1. VThB$_4$ in Cmmm, orthorhombic: DFT-PBE E$_{form}$ -0.7 eV atom⁻¹